- Mg3 Mn1 S4 (P-43m): r2SCAN shifted to the HSE06 gap refractive index at long wavelengths 2.00, electronic permittivity 4.00, refractive index at 589 nm 2.06, Abbe number 24, onset of direct absorption at 1 per μm 4.22 eV, computed onset above band gap 0.27 eV
- Na2 O8 Pb1 Ru3 (R3m): r2SCAN shifted to the HSE06 gap computed onset above band gap 0.18 eV, onset of direct absorption at 10 per μm 1.53 eV, direct absorption at 589 nm 30 per μm, efficiency of an ideal solar cell 0.5 μm thick by direct absorption 28.7 %
- S4 Sb1 Sc5 (Immm): HSE06 hybrid DFT computed band gap with spin-orbit coupling 0.00 eV
- Al1 Ga2 Ti1 (I-4m2): r2SCAN meta-GGA shear modulus 89.4 GPa, Young's modulus 213 GPa, Poisson ratio 0.19, density 5.75 g/cm³, hydrostatic bulk modulus 115 GPa, universal anisotropy index 0.40
- Cr1 Ni6 V1 (Pmm2): r2SCAN meta-GGA largest spin moment within a sphere 2.33 μB
- La2Cu4InGa3 (P-4m2): r2SCAN meta-GGA unscreened plasma energy of free electrons 4.81 eV, least unscreened plasma energy over polarisations 4.07 eV, lowest plasmon 12.92 eV, plasmonic quality −ε1/ε2 at 633 nm 0.29, sunlight absorbed by an opaque piece 38 %, daylight through a 10 nm film 33 %
- β-KrF2 (P42/mnm): r2SCAN + SOC valence spin splitting 0.00 meV, valence spin splitting coefficient α 0.00 eV Å, conduction spin splitting 0.00 meV, conduction spin splitting coefficient α 0.00 eV Å
- Au1 Ba2 Ca1 Sr1 (P4/mmm): r2SCAN meta-GGA interband ε2 (0.5 eV) 50, interband ε2 (0.75 eV) 33, interband ε2 (1 eV) 27, interband ε2 (1.25 eV) 23, interband ε2 (1.5 eV) 14, interband ε2 (2 eV) 5.2